Sr4HfTiO8 (Cmmm, No. 65) was studied in SCAN (remark: doubtful: it includes the strain energy of another functional's geometry), where its mixing energy relative to Sr2TiO4 and Sr2HfO4 in the I4/mmm structure equals 3.117 meV per atom.